First-principles data

Task: estimate the DFT-r2SCAN result for the (010) facet of CrMoAs$_2$ [Pmc2$_1$, orthorhombic] (18.7 Å film).
Answer: surface energy γ 2.3 J m⁻²

Q: What does PET-OMat-S (machine-learned potential) give for the (100) facet of SrNi$_2$Sb$_2$ [P4/nmm, tetragonal] (6.7 Å film)?
A: The surface energy γ is 0.7 J m⁻².

Q: What does BEEF-vdW give for the (100) facet of PdAu$_3$In$_2$ [C2/m, monoclinic] (5.9 Å film) (remark: doubtful: it includes the strain energy of another functional's geometry)?
A: The surface energy γ is 0.7 J m⁻².

Task: estimate the TM result for the (010) facet of Ag$_2$CdSiS$_3$Te [Cm, monoclinic] (15.7 Å film) (remark: doubtful: it includes the strain energy of another functional's geometry).
Answer: surface energy γ 0.4 J m⁻²

Q: What does N12 give for the (11-20) facet of SrZnOTe [P6$_3$mc, hexagonal] (10.4 Å film) (remark: doubtful: it includes the strain energy of another functional's geometry)?
A: The surface energy γ is 0.4 J m⁻².

Q: What does DFT-PBEsol give for the (100) surface of IrCu [C2/m] (4.3 Å film)?
A: The surface energy γ is 2.1 J m⁻².

Q: What does PET-OMAD-S (machine-learned potential) give for the (10-10) facet of PtAu [P6$_3$/mmc, hexagonal] (14.5 Å film)?
A: The surface energy γ is 1.2 J m⁻².

Q: What does DFT-PBEsol give for the (100) facet of GdNi$_4$As$_2$ [P4$_2$/mnm, tetragonal] (10.8 Å film)?
A: The surface energy γ is 1.8 J m⁻².

Task: estimate the DFT-PBEsol result for the (100) facet of Mg$_2$Rh$_2$Al [P4/mbm, tetragonal] (6.3 Å film).
Answer: surface energy γ 2.0 J m⁻²

Task: estimate the DFT-HSE06 result for the (11-20) facet of CoPdNi$_2$ [R3m, rhombohedral] (5.1 Å film) (remark: doubtful: it includes the strain energy of another functional's geometry).
Answer: surface energy γ 1.3 J m⁻²

Task: estimate the DFT-r2SCAN result for the (110) facet of CdSnBi$_2$ [I-42d, tetragonal] (7.1 Å film).
Answer: surface energy γ 0.3 J m⁻²

Task: estimate the vdW-DF-cx result for the (110) surface of BaCaHgBi2 [Cmc21] (9.4 Å film) (remark: doubtful: it includes the strain energy of another functional's geometry).
Answer: surface energy γ 0.7 J m⁻²

Q: What does DFT-r2SCAN give for the (11-20) facet of KLaSSe [R3m, rhombohedral] (10.8 Å film)?
A: The surface energy γ is 0.7 J m⁻².

Task: estimate the DFT-HSE06 result for the (11-20) surface of CdGaSbTe [R3m] (8.8 Å film).
Answer: surface energy γ 0.3 J m⁻²

Task: estimate the HSE12s result for the (10-10) surface of Sc2Se [P63/mmc] (9.2 Å film) (remark: doubtful: it includes the strain energy of another functional's geometry).
Answer: surface energy γ 1.2 J m⁻²

Task: estimate the DFT-r2SCAN result for the (001) facet of AuSnSb [P2$_1$3, cubic] (6.6 Å film) (remark: doubtful: the cells may differ in a second way, such as a distortion that only some of them made, so their differences needn't come from the stated change).
Answer: surface energy γ 0.5 J m⁻²

Q: What does DFT-HSE06 give for the (100) facet of SrZnO$_2$ [Pnma, orthorhombic] (11.6 Å film) (remark: doubtful: the cells may differ in a second way, such as a distortion that only some of them made, so their differences needn't come from the stated change)?
A: The surface energy γ is 1.1 J m⁻².

Task: estimate the PET-OMAD-S (machine-learned potential) result for the (110) facet of Ti$_4$IrAu [P4/mmm, tetragonal] (8.6 Å film).
Answer: surface energy γ 1.9 J m⁻²

Task: estimate the MACE-MPA-0 (machine-learned potential) result for the (110) surface of Ni2AgAl3 [P4/mmm] (6.1 Å film).
Answer: surface energy γ 1.3 J m⁻²

Task: estimate the DFT-PBEsol result for the (010) facet of Ag$_2$SiTe$_3$ [P2$_1$/c, monoclinic] (7.3 Å film).
Answer: surface energy γ 0.2 J m⁻²

Task: estimate the DFT-PBEsol result for the (11-20) surface of Sc4Cu2ZnAl [R-3m] (7.0 Å film).
Answer: surface energy γ 1.4 J m⁻²

Q: What does DFT-r2SCAN give for the (110) facet of MgTi$_4$Rh$_5$ [P4/mmm, tetragonal] (4.4 Å film)?
A: The surface energy γ is 1.7 J m⁻².

Task: estimate the OFR2 result for the (110) facet of IrPdSi$_2$ [P2$_1$/m, monoclinic] (8.8 Å film) (remark: doubtful: it includes the strain energy of another functional's geometry).
Answer: surface energy γ 2.0 J m⁻²

Q: What does HISS give for the (100) facet of ZrGaSe [P4/nmm, tetragonal] (3.7 Å film) (remark: doubtful: it includes the strain energy of another functional's geometry)?
A: The surface energy γ is 0.8 J m⁻².

Q: What does DFT-r2SCAN give for the (010) facet of MgZnSe$_2$ [Pna2$_1$, orthorhombic] (8.2 Å film)?
A: The surface energy γ is 0.4 J m⁻².

Q: What does MACE-MPA-0 (machine-learned potential) give for the (11-20) facet of Li$_3$CuCl$_4$ [R3m, rhombohedral] (9.5 Å film)?
A: The surface energy γ is 0.2 J m⁻².

Q: What does DFT-PBEsol give for the (010) surface of WIrRh [P21/m] (8.7 Å film)?
A: The surface energy γ is 2.9 J m⁻².

Q: What does r2SCAN+SOC give for the (010) facet of Hf$_2$Ti$_3$Ge$_4$ [P2$_1$/c, monoclinic] (6.8 Å film) (remark: doubtful: it includes the strain energy of another functional's geometry)?
A: The surface energy γ is 2.2 J m⁻².

Q: What does DFT-r2SCAN give for the (11-20) facet of Sr$_2$Zn$_2$GeSn [P-6m2, hexagonal] (4.5 Å film)?
A: The surface energy γ is 0.8 J m⁻².

Q: What does BLYP give for the (100) surface of TaIr8 [I4/mmm] (8.2 Å film) (remark: doubtful: it includes the strain energy of another functional's geometry)?
A: The surface energy γ is 2.4 J m⁻².

Q: What does DFT-PBEsol give for the (11-20) facet of SrPdP [P6$_3$/mmc, hexagonal] (10.2 Å film)?
A: The surface energy γ is 1.2 J m⁻².

Q: What does mBEEF give for the (001) facet of monazite-type SrSeO$_4$ (6.9 Å film) (remark: doubtful: it includes the strain energy of another functional's geometry)?
A: The surface energy γ is 0.4 J m⁻².